B3LYP-D4/C-PCM run on third transition state of the Mo-O bond rupture mechanism in the wet etching of MoO₃ by aqueous HF₂⁻ (cluster model MoO₂(OH)-OMoO₂OH), 4 further explicit waters, etchant at 1 mol/L, a path on which the metal first binds the new group; at this point: H transfer finished: r(Mo–O_leaving) = 2.241 Å, magnitude of the imaginary frequency ν‡ = 699 cm⁻¹
DD-PBE0 on HSE06 geometries run on β-gallium oxide, (Al_Ga–Ca_Ga) defect complex, charge +1, spin 1, on the Ga site with 6 O at a mean 2.00 Å and the Ga site with 6 O at a mean 2.00 Å, about C1 symmetry, nucleus: Ca with 6 O at 2.12 to 2.31 Å, part of the defect, 2.31 Å from the atom with the most spin finished: local spin population from Voronoi analysis = -0.004 electrons
DFT (r2SCAN) run on HfB₂ (hafnium diboride) (P6/mmm, No. 191), AlB2-type structure, in shear on (10-10) along [-12-10], other stresses relaxed finished: stiffness of the softest long-wavelength acoustic mode at a shear strain of 17.5% = 54.9 GPa
DFT (r2SCAN) run on Sn substituting for Al at the Σ3 (111)[1-10] symmetric tilt grain boundary in CsCl-type NiAl, substituting on the most compressed Al site, one solute atom per 0.57 nm² (remark: not checked against measurements) finished: solute binding energy relative to a substitutional site in bulk NiAl, negative if bound = -0.04 eV
ωB97X-V run on the transition state of the gas-phase ligand exchange CoCp2 + Al(CH3)3 → Co(CH3)Cp + Al(CH3)2Cp, doublet path, step 2 of 2 (remark: spin-contaminated) finished: magnitude of ν_imag = 48 cm⁻¹, bond length d_Co–Al of the additional bond between the two reacting species = 2.64 Å, MBO of the extra Co–Al bond between the two reactants = 0.27, overall charge on the first reactant's atoms by Hirshfeld (stockholder) partitioning = 0.10 e, N_α − N_β on the first reactant fragment = 1.04
rev-vdW-DF2//r²SCAN+rVV10 run on bare m-ZrO₂(001) + 11.2 HCl(ads)/nm² in a rearranged geometry, removal of one surface atom as H2O(g), 1.07 nm² cell (remark: not checked against measurements; a rebuilt layer, which a real surface needn't reach; an upper bound) finished: E_removal (easiest site found, any ligands from the surface) = 0.80 eV
RPBE//rev-vdW-DF2 run on reaction C2* → 2 C* on Ru/Si-terminated CsCl-type RuSi(110) precovered with 12.3 Si per nm², 0.97 nm² cell (remark: the surface itself rearranges; the saddle has no imaginary mode on a rigid slab) finished: energy barrier for the surface reaction from the adsorbed initial state = 1.63 eV
r²SCAN on HSE06 geometries run on diamond-cubic germanium, (C_Ge–N_Ge) defect complex, at the measured lattice, charge -2, spin 1/2, about C1 symmetry, nucleus: N with 1 C at 1.24 Å and 1 Ge at 1.86 Å, part of the defect, 4.2 Å from the atom with the most spin (remark: probably depends on the cell's size; in a test radical the isotropic part was over 25% off the all-electron value) finished: isotropic ¹⁴N hfcc = 0.97 MHz, nitrogen-14 anisotropic hyperfine parameter (A∥ − a)/2 = 0.02 MHz
r²SCAN-D4//rev-vdW-DF2 run on solid In(C7H13N2)(Me)2 (C7H13N2 has SMILES CN=C(C)C=C(C)[N-]C), molecular crystal, space group P21212, hypothetical packing copied from the Al analogue (remark: the same calculation in rev-vdW-DF2 missed its lab check on differences between like compounds; melting and decomposition are ignored; this method overstates metal-organics' vapor pressures, on average over tenfold; the real compound may be bridged, and far less volatile; a very soft mode may overstate the entropy and pressure) finished: log10 VP (Pa, 25 °C) = 0.9
optB88-vdW on rev-vdW-DF2 geometries run on bare Ni(111) substrate, ordered monolayer of the amine C10H6F17N (R-NH2 → RNH2*, R = 1H,1H,2H,2H-perfluorodecyl), 2.75 molecules per nm², 1 per cell (remark: not checked against measurements; noisy by about 0.05 eV) finished: φ (uncoated substrate) = 5.38 eV
r²SCAN-D4/SMD//B3LYP-D4 run on rupture of the Sn–N bond of SnF₃-NHSn(OH)₃ (a molecular model of the oxidised surface of tin nitride) by the HF₂⁻ anion in water, 3 further explicit waters, etchant at 1 mol/L, a path on which the metal first binds the new group (remark: this method missed its lab check; the change with temperature is unreliable; the metal has fewer neighbors than in many solids, so may react far more easily than its film; the metal may hold too few waters; ωB97M-V's barriers on metals are below measured ones; forms with a further bridge, which can be much lower, were left out) finished: common logarithm of the transition-state theory (TST) rate per bond per second in 1 molar etchant at 80 °C = -3.5
optB88-vdW//rev-vdW-DF2 run on SiHCl₂ adsorbed on Si-terminated TaSi₂(101̄2) with 11.8 × 10¹⁴ atoms/cm² of predeposited Si, 1.53 nm² cell (remark: the same calculation in rev-vdW-DF2 missed its lab check on clean surfaces) finished: formation energy referenced to gas-phase HCl, SiH₄ and H₂ = -2.65 eV
optB88-vdW//rev-vdW-DF2 run on SiH₂I on EtCp-covered Co/Si-terminated CoSi(100) (1.9 EtCp per nm²), 1.56 nm² cell (remark: the same calculation in rev-vdW-DF2 missed its lab check on clean surfaces) finished: formation energy referenced to gas-phase SiH₄, HI and H₂ = -2.67 eV
DFT (PBEsol) run on w-AlN with 25% of the cation sites occupied by Mg and 25% by Hf (dopants in fully substituted c-axis columns), stress-free, Al24Mg12Hf12N48 cell, single domain (remark: not checked against measurements) finished: elastic tensor component C11 = 275 GPa, elastic tensor component C12 = 144 GPa, elastic tensor component C13 = 120 GPa, elastic tensor component C33 = 177 GPa, elastic tensor component C44 = 100 GPa
DD-RSH-CAM run on Al₇BN₈ (Cm, No. 8), point defect Ba_B, an ordered alloy (remark: not converged with the cell's size; this method missed its lab check on levels) finished: ZPL (e⁻ capture at q = 0) = 4.46 eV, Franck-Condon shift d_FC for capture of an electron by a center of charge 0 = 0.92 eV, average vibrational quantum for electron capture by a centre of charge 0 = 76 meV, lower limit of the Huang-Rhys parameter for electron capture at q = 0 = 12.1, classical barrier for nonradiative electron capture in the 0 charge state = 3.39 eV, PL band maximum ħω_max for radiative capture of a CBM electron in charge state 0 = 3.54 eV
B3LYP-D4/C-PCM run on first transition state in the aqueous cleavage of the Ge-F bond of Ge(OH)3-F by HF2⁻, 3 further explicit waters, etchant at 1 mol/L, associative path; at this point: Ge-F forms and H transfer finished: r(Ge–F_leaving) = 1.778 Å, magnitude of the imaginary frequency ν‡ = 45 cm⁻¹, Ge-F distance (forming bond) = 2.614 Å, attack angle relative to the bond to the leaving group = 171 °